{"compound": "amorphous multicomponent oxide with In, Ga and Zn cations in a mole ratio of 3:1:1", "system": "O atom (bonded to 2 In, 1 Ga and 1 Zn; 3.96 Å from the defect) at interstitial H (charge -1; as a hydroxyl; nearest metals In at 2.4 Å, In at 2.5 Å, In at 2.9 Å, Ga at 2.9 Å and Ga at 3.3 Å)", "method": "HSE06 on r2SCAN geometries", "remark": "such values missed their lab check; a learned potential made the glass; metals trap two of the electrons, and in HSE06 such forms are almost never as stable as charge +1; the sign means little, as η is near 1", "quadrupole coupling C_Q of ¹⁷O [MHz]": -1.28}
{"compound": "Mg-Zr co-doped wurtzite GaN with 16.7% Mg and 16.7% Zr on the cation sites", "system": "stress-free, Ga₃₂Mg₈Zr₈N₄₈ SQS supercell, one configuration", "method": "DFT-PBEsol", "remark": "not checked against measurements", "lattice constant a [Å]": 3.290, "lattice constant c [Å]": 5.216}
{"compound": "F_O defect in a-In-Ga-Zn-O with a cation ratio of In:Ga:Zn = 2:1:1", "system": "site: O, original bonds: O–Ga 1.86 Å, O–Ga 1.90 Å, O–In 2.05 Å", "method": "DFT-HSE06", "remark": "a learned potential made the glass; not checked against measurements; one site in one model", "reaction energy of filling the O vacancy (negative if favourable) (from ½F2, charge 0 when empty and +1 when filled, Fermi level at the conduction band minimum) [eV]": -4.28, "reaction energy of filling the O vacancy (negative if favourable) (from ½F2, charge +2 when empty and +1 when filled, Fermi level at the conduction band minimum) [eV]": -4.24}
{"compound": "Ruddlesden-Popper Sr2TiO4 with 2 Hf for Ti in 4 formula units", "system": "lowest arrangement found, stress-free, space group P21/c", "method": "r2SCAN+rVV10", "remark": "not checked against measurements", "mean bond length of Sr [Å]": 2.681, "shortest bond of Sr [Å]": 2.405, "effective coordination number of Sr": 8.1, "largest displacement of Sr from its ideal site [Å]": 0.08, "mean bond length of Hf [Å]": 2.056, "shortest bond of Hf [Å]": 2.042}
{"compound": "gaseous GaMe2(OiPr)", "system": "name: isopropoxodimethylgallium", "method": "PBE0-D3(BJ)//ωB97X-D3(BJ)", "remark": "not checked against measurements", "vertical ionization energy [eV]": 9.19, "adiabatic ionization energy [eV]": 8.41, "adiabatic electron affinity [eV]": 0.07, "anion vertical detachment energy [eV]": 0.99}
{"compound": "monoclinic HfO2", "space_group": "P21/c", "system": "Si on Hf's site next to interstitial H, charge 0, spin 1/2, about C1 symmetry, nucleus: Hf with 7 O at 2.04 to 2.24 Å, 3.37 Å from the atom with the most spin", "method": "PBEsol on HSE06 geometries", "remark": "this charge is never the stable one; the isotropic part lacks core polarization", "isotropic ¹⁷⁷Hf hyperfine coupling a [MHz]": 12.3, "axial ¹⁷⁷Hf hyperfine coupling b (A∥ = a + 2b) [MHz]": 0.94}
{"compound": "CH₂CHO* dissociation to CHCHO* + H* at the (321) surface of molybdenum", "method": "optB88-vdW//rev-vdW-DF2", "remark": "the same calculation in rev-vdW-DF2 missed its lab check", "activation barrier from the adsorbed reactant [eV]": 0.54}
{"compound": "ZrSi₂ (zirconium disilicide)", "space_group": "Cmcm", "method": "DFT-r2SCAN", "remark": "not checked against measurements", "ballistic conductance per area (across the (111) plane) [×10¹⁵ S/m²]": 0.341, "ballistic conductance per area (mean over all planes) [×10¹⁵ S/m²]": 0.311}
{"compound": "hydroxylated monoclinic ZrO₂(-111) with 4.5 bridging OH nm⁻²", "system": "reaction MoCl5 → MoCl4* + Cl* at a full inhibitor layer of acetylacetone (enol) (bound by Hacac + OH* → C5H7O2* + H2O; 3.0 per nm²), cell footprint 1.33 nm², gas pressure set to 10 Pa", "method": "transition-state theory on optB88-vdW//r2SCAN+rVV10", "remark": "not checked against measurements; an unconfirmed saddle; the adsorbed precursor is ionized, so this holds only at about one per cell; the product can fall back, so it assumes a further step that takes 1 s; with estimated vibrations", "log10 of the net rate per site in s⁻¹, ignoring competing reactions (250 °C)": -17.0, "log10 of the net rate per site in s⁻¹, ignoring competing reactions (400 °C)": -16.3, "log10 of the net rate per site in s⁻¹, ignoring competing reactions (550 °C)": -15.8}
{"compound": "gas-phase abstraction reaction of H atoms with TiBr₄ to give TiBr₃ and HBr", "method": "PW6B95-D3(BJ)//ωB97X-D3(BJ)", "remark": "the same calculation in ωB97M-V missed its lab check on transition metals' reaction enthalpies", "reaction enthalpy at 298 K [kJ/mol]": -65.6}
{"compound": "amorphous multicomponent oxide with In, Ga and Zn cations in a mole ratio of 2:1:3", "system": "Ga atom (bonded to 5 O at 1.86 to 2.02 Å), no defects, quench #1", "method": "DFT-r2SCAN", "remark": "such values missed their lab check; a learned potential made the glass", "quadrupole coupling C_Q of ⁷¹Ga [MHz]": 18.9, "field-gradient asymmetry η": 0.51}
{"compound": "cation-anion co-doped ZrO₂ (Ta on 3.12% of metal sites, N on 1.56% of anion sites) in the antipolar orthorhombic Pbca phase", "system": "stress-free, Zr₃₁TaO₆₃N SQS supercell, one configuration", "method": "DFT-r2SCAN", "remark": "not checked against measurements", "shortest edge of the pseudocubic cell [Å]": 5.041, "middle edge of the pseudocubic cell [Å]": 5.096, "longest edge of the pseudocubic cell [Å]": 5.264}
{"compound": "Cu (copper)", "space_group": "Fm-3m", "system": "substitutional Mn (MnCu)", "method": "RPBE", "remark": "the same calculation in PBEsol missed its lab check", "isotropic principal value of the elastic dipole (positive if it expands the crystal) [eV]": 2.2}
{"compound": "initially clean anatase TiO₂(101) after substitution of 5.2 O atoms per nm², each by 2 Br", "system": "reaction O(surface) + 2 HBr(g) → 2 Br(surface) + H2O(g), surface unit cell of 1.16 nm²", "method": "r2SCAN+rVV10", "remark": "not checked against measurements; a rebuilt layer, which a real surface needn't reach", "mean reaction energy (from zero up to this coverage) [eV]": -0.53, "mean reaction energy (from 3.4 per nm² up to this coverage) [eV]": 0.28}
{"compound": "amorphous multicomponent oxide with In, Ga and Zn cations in a mole ratio of 1:1:4", "system": "O atom (bonded to 1 In, 1 Ga and 2 Zn; 2.89 Å from the defect) at an O vacancy (charge +2; the missing O was bonded to 1 In, 1 Ga and 1 Zn; nearest metals In at 2.3 Å, Zn at 2.5 Å, Ga at 2.7 Å, In at 3.4 Å and In at 3.5 Å)", "method": "LAK on r2SCAN geometries", "remark": "such values missed their lab check; a learned potential made the glass; the sign means little, as η is near 1", "quadrupole coupling C_Q of ¹⁷O [MHz]": 2.79}
{"compound": "interstitial O in a metal/insulator/metal stack of amorphous Al₂O₃ between W(110) electrodes, with 6.2 more O per nm²", "system": "1.4 Å from the outermost electrode layer at interface 1, areal density 8.8×10¹³ cm⁻²", "method": "DFT-HSE06", "remark": "one site in one model; unstable Bader basins", "number of Bader electrons that the electrode gains from the defect": -1.06, "Bader charge of the O atom [e]": -1.26}
{"compound": "gas-phase reaction GeMe3(NEt2) → GeMe3 + NEt2", "method": "ωB97M-V//PBE0-D3(BJ)", "remark": "not checked against measurements", "bond dissociation enthalpy at 298 K [kJ/mol]": 308.4, "Gibbs energy of reaction at 298 K and 1 bar [kJ/mol]": 252, "Gibbs energy of reaction at 500 K and 1 bar [kJ/mol]": 214, "Gibbs energy of reaction at 700 K and 1 bar [kJ/mol]": 176}
{"compound": "coincidence interface of C54 TiSi2(001) with Si-terminated 3C-SiC(111)", "system": "10.7° twist, 3:7 matching of 2D unit cells, 1.6% and 1% strain on the SiC side, axes a, b, c in order of increasing length", "method": "DFT-PBEsol", "remark": "the same calculation in r2SCAN missed its lab check; an idealized interface; its electronic or magnetic state is unsure", "work of adhesion [J/m²]": 3.27, "work of separation (each face keeping its interfacial atoms) [J/m²]": 3.36}
{"compound": "bare W(110)", "system": "ordered monolayer of the amine C12H27N (R-NH2 → RNH2*, R = dodecyl), 4.04 molecules per nm², 2 per cell", "method": "BEEF-vdW on rev-vdW-DF2 geometries", "remark": "this kind of calculation missed its lab check; such changes were mostly too negative", "change in work function on coating [eV]": -2.71}
{"compound": "isolated system of one neutral mercury atom and one neutral bismuth atom", "system": "lowest electronic state found, head-on collision, vs. center-of-mass energy", "method": "scalar-relativistic Hartree-Fock", "remark": "not checked against measurements; lacks spin-orbit coupling, which matters here", "distance of closest approach (at 1 eV) [Å]": 2.621, "distance of closest approach (at 3 eV) [Å]": 2.281, "distance of closest approach (at 10 eV) [Å]": 1.936, "distance of closest approach (at 30 eV) [Å]": 1.644, "distance of closest approach (at 100 eV) [Å]": 1.347}
{"compound": "Si-H bond breaking by aqueous OH⁻ etchant on silicon (Si(SiH₃)₂F-H cluster model)", "system": "3 extra explicit H2O, [etchant] = 1 M, associative pathway", "method": "ωB97M-V/C-PCM//B3LYP-D4", "remark": "this method missed its lab check", "Gibbs energy of the reactant complex relative to the separated reactants (25 °C) [kJ/mol]": 35.0, "Gibbs energy of the intermediate relative to the separated reactants (adduct, 25 °C) [kJ/mol]": -25.3, "Gibbs energy of the second transition state relative to the separated reactants (Si-H breaks and 2 H transfers, 25 °C) [kJ/mol]": 23.6, "Gibbs energy of the product complex relative to the separated reactants (25 °C) [kJ/mol]": -98.1}
{"compound": "Al(CH₃)₂Cl* → Al(CH₃)Cl* + CH₃* on Al/Rh-terminated RhAl(110)", "method": "r2SCAN+rVV10//rev-vdW-DF2", "remark": "this method puts whole depositions too far uphill", "reaction energy (each species adsorbed separately) [eV]": -0.18}
{"compound": "bare (110) face of NiAl", "system": "F atom (bonded to Ta, and to Al of the surface; one of 2 alike) of intact adsorbed TaF5, θ = 1.08 nm⁻²", "method": "r2SCAN+rVV10", "bond length F-Ta [Å]": 2.15, "bond length F-Al (to the surface) [Å]": 1.80, "height above the adsorbate-free surface's top heavy atom [Å]": 2.0}
{"compound": "a-Ga-Zn-O (cation ratio Ga:Zn = 1:5)", "system": "Zn atom (bonded to 4 O; 3.97 Å from the defect) at interstitial H (charge -1; as a hydroxyl; nearest metals Ga at 2.4 Å, Zn at 2.5 Å, Zn at 2.5 Å, Zn at 2.6 Å and Zn at 3.0 Å)", "method": "DFT-r2SCAN", "remark": "such values missed their lab check; a learned potential made the glass; it may ionize in a larger cell; metals trap two of the electrons, and in HSE06 such forms are almost never as stable as charge +1; includes a lasting rearrangement of the glass", "quadrupole coupling C_Q of ⁶⁷Zn [MHz]": -13.7, "field-gradient asymmetry η": 0.32}
{"compound": "rutile germanium dioxide", "space_group": "P4₂/mnm", "system": "S atom occupying an O lattice site (SO), uncharged defects, mean over crystal directions", "method": "PBEsol (partly with r2SCAN force constants) + T-matrix and Boltzmann transport", "remark": "the same calculation in r2SCAN missed its lab check", "lattice thermal conductivity at 300 K (1e17 defects/cm³) [W/(m K)]": 44.9, "lattice thermal conductivity at 300 K (1e18 defects/cm³) [W/(m K)]": 44.8, "lattice thermal conductivity at 300 K (1e19 defects/cm³) [W/(m K)]": 43.6, "lattice thermal conductivity at 300 K (1e20 defects/cm³) [W/(m K)]": 36.1, "lattice thermal conductivity at 300 K (1e21 defects/cm³) [W/(m K)]": 19.4}
{"compound": "the gas-phase ion-pair formation e⁻ + GeMeEt → GeEt⁺ + CH3⁻ + e⁻", "method": "CCSD(T)//ωB97X-D3(BJ)", "remark": "not checked against measurements", "thermochemical threshold energy at 0 K [eV]": 9.56}
{"compound": "α-cristobalite SiO₂ (101) with silanol number α_OH = 4.9 nm⁻² (single silanols)", "system": "surface O atom (bonded to H and Si, and to Hf of the adsorbate; donating an H bond to O; level with the adsorbate-free surface's top heavy atom) beside the adsorbed product of the step O-H* + HfCl4 → O-HfCl3* + HCl, θ = 0.61 nm⁻²", "method": "r2SCAN+rVV10", "remark": "the product may have lower forms", "bond length O-H [Å]": 0.98, "bond length O-Si [Å]": 1.67, "bond length O-Hf (to the adsorbate) [Å]": 2.35, "hydrogen-bond length from H to its acceptor (donated to O) [Å]": 2.13}
{"compound": "gas-phase SnH₂(OH₂) fragmentation yielding SnH₂ and H₂O", "method": "B2GP-PLYP-D3(BJ)//ωB97X-D3(BJ)", "remark": "not checked against measurements", "bond dissociation energy at 0 K [eV]": 0.46}
{"compound": "bare amorphous InGaZnO4", "system": "Hf atom (bonded to 4 Cl, and to 2 O of the surface) of intact adsorbed HfCl4, coverage 0.86 per nm²", "method": "HSE06 ΔSCF on r2SCAN+rVV10 geometries", "remark": "its lab check passed, but had no case like this; one small patch, and a learned potential made the glass; its calibration, in a metal, may not carry over; less sure for a transition metal in a compound", "core-level Hf 4f7/2 binding energy (from the vacuum level of the adsorbate-free surface, calibrated to one measured line) [eV]": 23.21}
{"compound": "gas-phase dissociative electron attachment e⁻ + GeMe3(OAc) → GeMe2(OAc) + CH3⁻", "method": "PBE0-D3(BJ)//ωB97X-D3(BJ)", "remark": "not checked against measurements", "thermochemical threshold energy at 0 K [eV]": 3.46}
{"compound": "Br-covered Si(111)", "system": "reaction H(g) + Br* → HBr(g) (abstraction by a radical) at a surface Si atom, 1.15 nm² cell", "method": "r2SCAN+rVV10", "remark": "this method missed its lab check on barriers", "overall barrier (largest rise from any state to a later one, desorption included) [eV]": 0.30}
{"compound": "Ti₅Si₃ (pentatitanium trisilicide)", "space_group": "P6₃/mcm", "system": "interstitial Mo (Moᵢ) diffusion", "method": "optB86b-vdW on r2SCAN geometries", "remark": "not checked against measurements; a lower, disordered structure isn't counted; a lower path may be missing", "migration barrier (along [001]) [eV]": 0.52, "solution energy at the highest saddle (against bulk Mo) [eV]": 2.96, "migration barrier as a true interstitial, never resting on a host atom's site [eV]": 0.36}